Simulation summary

crystal; space group; system; functional; remark; result
zinc-blende BeSe; F-43m; -2.4% uniaxial strain along [111]; rSCAN; -; "energy relative to the unstrained cell 5.327 meV/atom; uniaxial stress, positive in tension -4.107 GPa"
GaAlPSb; R3m; -1.5% biaxial strain in the (0001) plane; MACE-MPA-0 (machine-learned potential); -; "energy relative to the unstrained cell 4.454 meV/atom; mean in-plane stress, positive in tension -1.927 GPa"
ZrPtSi2; Pmn21; +2.4% biaxial strain in the (001) plane, other dimensions held; MACE-MPA-0 (machine-learned potential); -; "energy relative to the unstrained cell 18.45 meV/atom; mean in-plane stress, positive in tension 7.259 GPa"
Pb2SSe; R-3m; +1% biaxial strain in the (0001) plane; PBE; -; "energy relative to the unstrained cell 1.349 meV/atom; mean in-plane stress, positive in tension 0.759 GPa"
ScGa3O6; R3; +2.25% uniaxial strain along [11-20], other dimensions held; MACE-MPA-0 (machine-learned potential); -; "energy relative to the unstrained cell 5.084 meV/atom; uniaxial stress, positive in tension 6.771 GPa"
Fe2PtNi9; P4/mmm; +1.5% biaxial strain in the (100) plane; MACE-MPA-0 (machine-learned potential); -; "energy relative to the unstrained cell 4.017 meV/atom; mean in-plane stress, positive in tension 3.602 GPa"
Mg3Cu3As4; P-43m; +1% biaxial strain in the (001) plane; PET-OMat-S (machine-learned potential); -; "energy relative to the unstrained cell 0.926 meV/atom; mean in-plane stress, positive in tension 0.746 GPa"
HfZr3N4; P-6m2; -1.5% biaxial strain in the (0001) plane; PBEsol; -; "energy relative to the unstrained cell 10.47 meV/atom; mean in-plane stress, positive in tension -9.307 GPa"
AuZn2Ga2; Ccc2; -0.5% biaxial strain in the (010) plane; MACE-MPA-0 (machine-learned potential); doubtful: it relaxed to a cell whose proportions differ from the given one's by over 8%; "energy relative to the unstrained cell 0.207 meV/atom; mean in-plane stress, positive in tension -0.368 GPa"
SiO2; Ama2; +2% biaxial strain in the (100) plane, other dimensions held; MACE-MPA-0 (machine-learned potential); -; "energy relative to the unstrained cell 2.557 meV/atom; mean in-plane stress, positive in tension 1.333 GPa"
SnSi6C7; R3m; +2.25% shear strain between [0001] and [1-100]; CHGNet 0.3.0 (machine-learned potential); -; "energy relative to the unstrained cell 1.150 meV/atom; shear stress 1.343 GPa"
Zr3P2S3; P-62m; -1.5% uniaxial strain along [0001], other dimensions held; PET-OMAD-S (machine-learned potential); -; "energy relative to the unstrained cell 1.919 meV/atom; uniaxial stress, positive in tension -2.146 GPa"
scandium orthoaluminate; R32; +2.4% uniaxial strain along [0001]; PET-OMat-S (machine-learned potential); -; "energy relative to the unstrained cell 4.739 meV/atom; uniaxial stress, positive in tension 6.176 GPa"
GeSiO4; Cmmm; -2% biaxial strain in the (001) plane; PET-OMat-S (machine-learned potential); -; "energy relative to the unstrained cell 9.134 meV/atom; mean in-plane stress, positive in tension -8.721 GPa"
TiHfCN; P4/mmm; +2% biaxial strain in the (001) plane; PET-OMat-S (machine-learned potential); -; "energy relative to the unstrained cell 14.08 meV/atom; mean in-plane stress, positive in tension 9.693 GPa"
hafnium titanate; C2; +2% biaxial strain in the (001) plane; optB88-vdW; -; "energy relative to the unstrained cell 7.041 meV/atom; mean in-plane stress, positive in tension 4.295 GPa"
antiperovskite La3InN; Pm-3m; -2% biaxial strain in the (001) plane; MACE-MPA-0 (machine-learned potential); -; "energy relative to the unstrained cell 8.098 meV/atom; mean in-plane stress, positive in tension -2.510 GPa"
indium(II) sulfide; C2/m; +2% biaxial strain in the (010) plane; LDA; -; "energy relative to the unstrained cell 5.783 meV/atom; mean in-plane stress, positive in tension 2.037 GPa"
vacancy-ordered double perovskite Cs2TeCl6; Fm-3m; -1.5% uniaxial strain along [110], other dimensions held; PET-MAD-S 1.6 (machine-learned potential); -; "energy relative to the unstrained cell 0.551 meV/atom; uniaxial stress, positive in tension -0.359 GPa"
ZnMn2Se4; Fd-3m; -1.5% biaxial strain in the (001) plane, other dimensions held; CHGNet 0.3.0 (machine-learned potential); -; "energy relative to the unstrained cell 3.524 meV/atom; mean in-plane stress, positive in tension -1.922 GPa"
orthorhombic NiGe; Pnma; +0.8% uniaxial strain along [100]; MACE-MPA-0 (machine-learned potential); -; "energy relative to the unstrained cell 0.242 meV/atom; uniaxial stress, positive in tension 0.717 GPa"
HfZrS2Se2; -; 2D sheet, -2% biaxial strain in its plane; optB86b-vdW; -; "energy relative to the unstrained cell 9.432 meV/atom; mean in-plane stress, positive in tension -1.942 N/m"
Sc3In2N5; I4/mmm; +2.25% uniaxial strain along [001], other dimensions held; SevenNet-0 (machine-learned potential); -; "energy relative to the unstrained cell 5.709 meV/atom; uniaxial stress, positive in tension 6.460 GPa"
In3Al5N8; P3m1; +4.5% uniaxial strain along [0001], other dimensions held; PET-OMAD-S (machine-learned potential); -; "energy relative to the unstrained cell 24.32 meV/atom; uniaxial stress, positive in tension 13.85 GPa"